[r2SCAN+rVV10//rev-vdW-DF2] H-transfer step from adsorbed CH2CHC to the Ru(10-11) surface, CH2CHC* → CHCHC* + H* (remark: not checked against measurements): reaction energy E_rxn, non-interacting separate adsorbates = -0.46 eV
[r2SCAN+rVV10//rev-vdW-DF2] H2* dissociation to 2 H* on Mo(110) pre-covered with 8.0 H atoms/nm², lateral cell area: 1.12 nm² (remark: not checked against measurements; it may split as it lands): reaction energy E_rxn, non-interacting separate adsorbates = -1.09 eV
[optB88-vdW//r2SCAN+rVV10] amorphous SiO2 surface with an OH density of 4.1 nm⁻², reaction OH* + pyrrole → NC4H4* + H2O, slab cell with a surface area of 1.45 nm² (remark: not checked against measurements; one patch of a glass that a learned potential made; the slab has a lower form): final-state energy with products adsorbed, relative to reactants at infinite separation = 0.37 eV, E(separated products) − E(separated reactants) = 0.52 eV, product desorption energy = 0.15 eV
[optB88-vdW//rev-vdW-DF2] F-transfer step from adsorbed ZnF2 to the Rh(111) surface, ZnF2* → ZnF* + F* (remark: this method puts whole depositions too far uphill): reaction energy E_rxn, non-interacting separate adsorbates = -0.02 eV